Computed values

Q: What does LAK on r2SCAN geometries give for an O atom (bonded to 1 In, 1 Ga and 2 Zn at 1.87 to 2.33 Å) in amorphous In-Ga-Zn oxide (In:Ga:Zn = 1:1:4) (defect-free, quenched sample 4) (remark: such values missed their lab check; a learned potential made the glass; the sign means little, as η is near 1)?
A: The electric quadrupole coupling constant C_Q of the O-17 nucleus is -2.70 MHz.

Task: estimate the r2SCAN ΔSCF result for the Y$_\text{Si}$ defect in zinc blende Si$_{0.5}$Ge$_{0.5}$ (an ordered alloy, charge -1, atom: Ge with 3 Si at 2.38 to 2.39 Å and 1 Y at 2.79 Å, 2.8 Å from the defect) (remark: such values missed their lab check; one k-point can split like atoms by about 0.3 eV).
Answer: Ge 2p core-level binding energy shift from the defect-free crystal -0.86 eV, initial-state term of ΔE$_{B}$(Ge 2p) (defective minus perfect crystal) -0.82 eV and screening contribution to the Ge 2p binding-energy shift with respect to the pristine crystal -0.04 eV

Task: estimate the r2SCAN result for a Ti vacancy in a stack of monoclinic HfO2(001) between Ti3AlC(001) electrodes (in the outermost electrode layer at interface 1, site coordinated by 4 Al, 1 C and 1 O, areal density 7.5×10¹³ cm⁻²) (remark: one site in one model; includes another atom's leaving its site; far spins add noise; not checked against measurements).
Answer: formation energy at the electrode's Fermi level (against hcp Ti) 2.88 eV

Task: estimate the LAK on r2SCAN geometries result for an O atom (bonded to 2 In, 1 Ga and 1 Zn; 3.71 Å from the defect) at interstitial H (charge -1; as a hydroxyl; nearest metals Ga at 2.4 Å, In at 2.6 Å, Zn at 2.9 Å, Ga at 3.1 Å and Ga at 3.3 Å) in a-InGaZnO (In:Ga:Zn = 1:1:2) (remark: such values missed their lab check; a learned potential made the glass; metals trap two of the electrons, and in HSE06 such forms are almost never as stable as charge +1; includes a lasting rearrangement of the glass; the sign means little, as η is near 1).
Answer: electric quadrupole coupling constant C_Q of the O-17 nucleus -3.01 MHz

Q: What does RPBE on rescaled rev-vdW-DF2 geometries give for I-doped Pd(111) (one substitutional dopant, site 2.3 Å below the surface) (remark: the same calculation in rev-vdW-DF2 missed its lab check on pure metals)?
A: The I_Pd defect formation energy with chemical potentials fixed by gas-phase HI minus ½ H$_{2}$ for I and the elemental solid for Pd is 0.74 eV and the segregation energy relative to the equivalent site 4.5 Å below the surface (negative if this site is favored) is -0.09 eV.

Task: estimate the r2SCAN+rVV10 result for a single Ru adatom on monolayer MoS2 under 3% of biaxial tension.
Answer: minimum adatom–S distance in the ground-state adsorption geometry 2.27 Å, height above the topmost atom of the clean surface at the most stable adsorption site 1.18 Å, net Bader charge at the lowest-energy adsorption site 0.43 e and abs(m$_{s}$) of the adatom from Hirshfeld partitioning, lowest-energy adsorption site 1.35 μB

Q: What does RPBE on r2SCAN geometries give for the Na$_\text{Si}$ defect in cubic CoSi$_{2}$ (space group Fm$\bar{3}$m) (remark: not checked against measurements)?
A: The E$_{sol}$(Na), μ_Na = E$_{bulk}$(Na), μ_Si = E$_{bulk}$(Si) is 3.30 eV.

Q: What does rev-vdW-DF2 give for the band of the O-H stretch of hydrogen-bonded OH bonded to two Ga (the 4th highest in wavenumber of 4 such; 2 modes per cell) on hydroxyl-terminated beta-Ga$_{2}$O$_{3}$(010) with 5.8 terminal and 5.8 bridged OH per nm² (cell area 1.4 nm²) (remark: such values missed their lab check in r2SCAN+rVV10)?
A: The intensity-weighted mean harmonic frequency is 2697 cm⁻¹.

Q: What does r2SCAN+rVV10 give for Bi-doped Rh(111) with 0.25 ML Bi substituted in the surface layer (remark: the slab's magnetism may be an artefact; the added element's arrangement is assumed)?
A: The work function is 4.3 eV.

Task: estimate the HSE06//r2SCAN+rVV10 result for the reaction O(surface) + F2(g) → 2 F(surface) + 1/2 O2(g) on surface of amorphous InGaZnO$_{4}$, initially clean, on which O atoms at an areal density of 0.9 nm⁻² have each been replaced with 2 F (1.16 nm² surface cell) (remark: not checked against measurements; one patch of a glass that a learned potential made).
Answer: mean differential reaction energy over the range from zero to this coverage -4.87 eV

Q: What does r2SCAN + Boltzmann transport give for bcc Mo(100) roughened by a two-layer-high mound of about one monolayer of its own atoms (lateral cell area of 159 Å²) (remark: this method missed its lab check; the bare face reconstructs in this cell)?
A: The 1 - p (0 for a specular surface) is 0.896 and the Δρ·d per surface, thick-film limit is 11.46 μΩ cm nm.

Q: What does RPBE//r2SCAN+rVV10 give for the reaction Ga (adatom) + In (top layer) → Ga (top layer) + In (adatom) (an adatom's exchange into the top layer) on adsorbate-free InAs(110) (1.57 nm² surface cell) (remark: not checked against measurements)?
A: The activation energy is 0.88 eV and the reverse barrier is 1.26 eV.